First-principles data

Ta2TiCo9 (P-3m1, No. 164), +2.4% uniaxial strain along [0001], other dimensions held; EAM (force field); energy relative to the unstrained structure: 7.077 meV per atom; tension-positive uniaxial stress: 7.426 GPa
SnGeSi2O8 (C2, No. 5), -2.4% biaxial strain in the (100) plane; rigid-ion Morse (force field); energy relative to the unstrained structure: 0.733 meV per atom; mean in-plane stress (negative in compression): -0.193 GPa
BaSrTi2O6 (P4/mmm, No. 123), +1% uniaxial strain along [001]; rigid-ion Morse (force field); energy relative to the unstrained structure: 0.546 meV per atom; tension-positive uniaxial stress: 1.412 GPa
Ba2ZnAsBi (Ima2, No. 46), +0.8% uniaxial strain along [100]; MACE-MPA-0 (machine-learned potential); energy relative to the unstrained structure: 0.364 meV per atom; tension-positive uniaxial stress: 0.413 GPa
ordered Hf0.75Ti0.25O2 (P2/m, No. 10), -0.5% biaxial strain in the (100) plane; SCAN; energy relative to the unstrained structure: 0.707 meV per atom; mean in-plane stress (negative in compression): -1.659 GPa
TiO2 (P3221, No. 154), -1.6% uniaxial strain along [1-100]; Buckingham (force field); energy relative to the unstrained structure: 0.500 meV per atom; tension-positive uniaxial stress: -0.471 GPa
LaYCo4P4 (C2/m, No. 12), -1% biaxial strain in the (001) plane; SevenNet-0 (machine-learned potential); energy relative to the unstrained structure: 1.817 meV per atom; mean in-plane stress (negative in compression): -2.021 GPa
AlIn3As4 (P-43m), +1.5% shear strain between [110] and [001]; DFT (LDA); energy relative to the unstrained structure: 0.751 meV per atom; shear component of the stress tensor: 0.611 GPa
Ge2CO2, 2D sheet, -3% biaxial strain in its plane; PBE+D3; energy relative to the unstrained structure: 20.79 meV per atom; average in-plane stress σ2D (+ tensile, − compressive): -6.067 N/m
wurtzite AlAs, +2% biaxial strain in the (0001) plane; CHGNet 0.3.0 (machine-learned potential); energy relative to the unstrained structure: 3.462 meV per atom; mean in-plane stress (negative in compression): 1.292 GPa
Ba2TiSnO6 (P4/mmm, No. 123), +3% biaxial strain in the (001) plane; DFT-PBE (remark: doubtful); energy relative to the unstrained structure: 19.76 meV per atom
In3Ga5Te3Se5 (P3m1, No. 156), -1.5% biaxial strain in the (0001) plane; PBE+D3(BJ); energy relative to the unstrained structure: 3.623 meV per atom; mean in-plane stress (negative in compression): -1.346 GPa